With r²SCAN+rVV10, we obtain for rhombohedral RbTlSr2I6 (rubidium thallium strontium iodide) (space group R3, rhombohedral) a formation energy of -1.6 eV/atom.